Relaxed structures from a DFT study of Al on Mg's site next to interstitial H in MgO (Fm-3m)

They can include metastable forms, forms that only their symmetry keeps from distorting, and reference structures, such as a clean host or a free molecule. Many lattices were held, and may come from another functional. Learned potentials proposed many of the starting structures, and made any amorphous part.

A supercell with the defect (1 Al, 1 H, 79 Mg and 80 O atoms, charge +1, net moment 1 μB), relaxed in HSE06:
161
Lattice="4.2038 8.4076 -8.4076 8.4076 8.4076 4.2038 8.4076 -8.4076 4.2038" pbc="T T T"
O 8.407 4.203 -6.304
Mg 4.211 6.311 -6.293
O 6.311 6.311 -6.301
Mg 8.409 6.305 -6.302
Mg 6.316 8.416 -6.295
Mg 8.406 10.508 -6.303
Al 12.625 0.025 -4.195
O 8.417 2.091 -4.203
Mg 10.501 2.113 -4.204
O 2.102 4.204 -4.205
Mg 4.204 4.204 -4.204
O 6.304 4.203 -4.205
Mg 8.408 4.205 -4.203
O 10.524 4.193 -4.205
O 4.205 6.317 -4.216
Mg 6.309 6.304 -4.202
O 8.41 6.304 -4.205
Mg 10.509 6.307 -4.205
O 6.293 8.407 -4.214
Mg 8.405 8.404 -4.204
O 10.506 8.403 -4.207
O 8.396 10.497 -4.205
Mg 10.497 10.486 -4.199
Mg 12.64 12.52 -4.174
O 10.459 12.554 -4.151
O 12.673 14.949 -4.145
O 12.615 0.026 -2.21
Mg 6.306 0 -2.102
O 8.421 -0.003 -2.119
Mg 10.507 0.008 -2.092
O 2.098 2.102 -2.099
Mg 4.206 2.106 -2.105
O 6.306 2.099 -2.104
Mg 8.409 2.101 -2.103
O 10.515 2.101 -2.108
Mg 12.615 2.118 -2.089
O 14.712 2.104 -2.105
O 4.203 4.205 -2.104
Mg 6.305 4.203 -2.104
O 8.409 4.204 -2.104
Mg 10.511 4.205 -2.102
O 12.615 4.194 -2.118
Mg 14.716 4.206 -2.1
O 6.306 6.307 -2.103
Mg 8.408 6.305 -2.105
O 10.51 6.304 -2.102
Mg 12.612 6.307 -2.102
O 14.713 6.305 -2.101
O 8.405 8.405 -2.106
Mg 10.508 8.403 -2.102
O 12.608 8.403 -2.097
Mg 14.709 8.408 -2.101
O 16.816 8.417 -2.087
Mg 8.405 10.508 -2.102
O 10.508 10.497 -2.091
Mg 12.609 10.495 -2.092
O 14.71 10.511 -2.101
Mg 10.5 12.601 -2.09
O 12.611 12.62 -2.118
Mg 14.719 12.611 -2.095
Mg 6.306 -2.102 0
O 8.41 -2.103 -0.001
Mg 10.508 -2.102 -0.001
O 1.995 0.027 0.003
Mg 4.222 0.004 0
O 6.309 -0.002 -0.004
Mg 8.411 -0.004 -0.005
O 10.525 -0.002 -0.012
Mg 12.614 0.004 0.016
Mg 2.119 2.117 0
O 4.197 2.095 -0.002
Mg 6.311 2.098 -0.006
O 8.412 2.089 -0.014
Mg 10.511 2.102 0
O 12.614 2.094 -0.007
Mg 14.714 2.102 0.003
Mg 4.203 4.207 -0.005
O 6.306 4.202 -0.002
Mg 8.415 4.195 -0.015
O 10.521 4.203 -0.01
Mg 12.614 4.205 0
O 14.712 4.206 0
Mg 16.801 4.196 0.007
Mg 6.299 6.309 -0.009
O 8.409 6.32 0.01
Mg 10.514 6.302 -0.003
O 12.61 6.306 0.001
Mg 14.71 6.306 0.002
O 16.825 6.32 0.001
Mg 18.891 6.327 0.023
Mg 8.407 8.412 -0.024
O 10.494 8.405 0.015
Mg 12.609 8.405 0.002
O 14.707 8.408 0.003
Mg 16.79 8.413 0
O 19.046 8.417 0.003
Mg 10.51 10.509 0.002
O 12.609 10.509 0.001
Mg 14.71 10.51 0.001
O 8.461 4.146 2.049
Mg 6.303 -4.202 2.101
O 8.408 -4.214 2.115
Mg 10.512 -4.201 2.098
O 6.305 -2.104 2.1
Mg 8.408 -2.1 2.1
O 10.509 -2.104 2.098
Mg 12.611 -2.102 2.101
O 4.195 0 2.088
Mg 6.308 -0.004 2.099
O 8.412 -0.005 2.097
Mg 10.515 -0.005 2.102
O 12.616 -0.002 2.104
Mg 14.713 0.002 2.101
O 6.306 2.097 2.099
Mg 8.415 2.077 2.09
O 10.521 2.09 2.101
Mg 12.614 2.099 2.104
O 14.712 2.101 2.103
O 4.204 4.204 2.1
Mg 6.285 4.179 2.081
Mg 10.523 4.195 2.093
O 12.61 4.204 2.105
Mg 14.71 4.204 2.106
O 16.805 4.203 2.112
Mg 8.432 6.325 2.078
O 10.505 6.311 2.108
Mg 12.612 6.304 2.101
O 14.711 6.308 2.103
Mg 16.812 6.301 2.107
O 18.924 6.311 2.096
O 6.265 6.359 2.059
Mg 10.522 8.416 2.098
O 12.6 8.409 2.114
O 8.411 8.419 2.233
H 7.412 5.242 3.205
O 8.411 -6.434 4.204
Mg 8.41 -4.181 4.203
O 10.497 -4.214 4.202
O 8.408 -2.101 4.203
Mg 10.51 -2.099 4.201
O 12.603 -2.102 4.198
Mg 8.408 -0.008 4.204
O 10.512 -0.004 4.207
Mg 12.612 -0.001 4.205
O 14.726 0.01 4.208
O 8.409 2.084 4.205
Mg 10.519 2.086 4.203
O 12.611 2.103 4.207
Mg 14.71 2.106 4.202
O 16.814 2.091 4.216
O 10.493 4.213 4.206
Mg 12.611 4.204 4.206
O 14.711 4.205 4.208
Mg 16.811 4.204 4.205
Mg 10.523 6.31 4.213
O 12.599 6.319 4.204
Mg 12.6 -2.097 6.299
Mg 14.702 0.015 6.295
Mg 12.608 2.105 6.305
O 14.717 2.1 6.312
Mg 16.819 2.112 6.298
